Q: What does optB88-vdW//rev-vdW-DF2 give for the reaction CH2CH* → C2H2* + H* on Al/Cu-terminated θ-CuAl2(101) (remark: not checked against measurements)?
A: The surface reaction energy ΔE, each adsorbate in its own cell is 0.17 eV.

Task: estimate the rev-vdW-DF2 on r²SCAN+rVV10 geometries result for the reaction Ge-Se + HF → Ge-F + H-Se of one molecule with one Ge-Se bond in amorphous-phase GeSe$_2$ (attack at the Ge of one GeSe4 unit, 2.38 Å bond taken as typical, leaving Se shared by 2 Ge with a bridging angle of 80°) (remark: the same calculation in r2SCAN+rVV10 missed its lab check on reaction energies; a learned potential made the glass).
Answer: product-state energy with the free molecule plus empty glass as the zero of energy (negative = more stable) 0.35 eV